a-InZnO (In:Zn = 1:2), Zn atom (bonded to 5 O; to 4 O without the defect; 2.77 Å from the defect) at interstitial H (charge -1; as H on metal; nearest metals Zn at 1.6 Å, In at 2.0 Å, Zn at 2.3 Å, Zn at 2.8 Å and In at 3.3 Å)
functional: r2SCAN
remark: such values missed their lab check; a learned potential made the glass; usually not the lowest form at this charge
⁶⁷Zn quadrupole coupling C_Q (eQV_zz/h): -23.5 MHz
η<sub>Q</sub>: 0.32

a-GaZnO (Ga:Zn = 1:2), Zn atom (bonded to 4 O; 3.32 Å from the defect) at interstitial H (charge +1; as a hydroxyl; nearest metals Zn at 2.5 Å, Zn at 2.7 Å, Zn at 2.8 Å, Ga at 2.8 Å and Ga at 3.1 Å)
functional: LAK on r2SCAN geometries
remark: such values missed their lab check; a learned potential made the glass; includes a lasting rearrangement of the glass
⁶⁷Zn quadrupole coupling C_Q (eQV_zz/h): 20.2 MHz

In-Ga-Zn oxide (amorphous, 1:1:4 metal atomic ratio), Zn atom (bonded to 4 O at 1.84 to 2.02 Å), defect-free quenched configuration #3
functional: HSE06 on r2SCAN geometries
remark: such values missed their lab check; a learned potential made the glass
⁶⁷Zn quadrupole coupling C_Q (eQV_zz/h): 25.9 MHz

In-Ga-Zn oxide (amorphous, 2:3:1 metal atomic ratio), Zn atom (bonded to 5 O; to 4 O without the defect; 3.55 Å from the defect) at interstitial H (charge +1; as a hydroxyl; nearest metals Ga at 2.4 Å, In at 2.6 Å, In at 2.9 Å, Zn at 3.0 Å and Ga at 3.1 Å)
functional: HSE06 on r2SCAN geometries
remark: such values missed their lab check; a learned potential made the glass; includes a lasting rearrangement of the glass
⁶⁷Zn quadrupole coupling C_Q (eQV_zz/h): 17.8 MHz